Simulation summary

CoSnBr6 (space group R-3) by PBEsol => bulk modulus 26 GPa